Crystal & Space group & Case & Functional & Remark & Result \\
\hline
Mn-Rh-Ni-Ga compound MnRhNiGa & F4̄3m & - & r2SCAN & - & average volume per atom 13.0 Å^3/atom \\
Ba₆AgN (barium silver nitride) & R3̄ & neutral Ag vacancy defect, 32-atom supercell, referenced to the pure elements & r2SCAN & - & formation energy E_f 0.36 eV \\
L12 Ru₃Nb & - & Hf-on-Ru substitution, 1-in-24 replacement & PBEsol & - & a-axis length 3.873 Å; doped-site bond distance d_avg, averaged over the 12 nearest neighbours 2.825 Å; change in average atomic volume 1.695 % \\
WMo₂VTe₈ (tungsten molybdenum vanadium telluride) & Pmm2 & neutral Te vacancy defect (site 3 of 4), 24-atom supercell, referenced to the pure elements & vdW-DF-cx & doubtful: it includes the strain energy of another functional's geometry & formation energy E_f 2.39 eV \\
Pd₂LaGeSb & P4/nmm & (110) slab, 4.5-Å-thick slab & HSE12 & - & electronic density of states near the Fermi level (within about 0.2 eV) 0.441 states/eV per atom \\
β-SeO₂ & - & Ag-on-Se substitution (site 2 of 2), 1-in-8 replacement & HSE06 & - & calculated largest energy gap near the Fermi level 2.357 eV; calculated energy of the lowest unoccupied state relative to the highest occupied state 1.379 eV; cell spin magnetic moment 1 Bohr magnetons; maximum spin magnetic moment on a single atom 0.540 Bohr magnetons \\
Eu₂PBr & R3̄m & - & MS-PBEl & - & calculated bandgap 0.00 eV \\
Rb₅H₃Cl₂ & C2/m & (100) slab, 12.5-Å-thick slab & optB88-vdW & - & ionisation energy 3.43 eV \\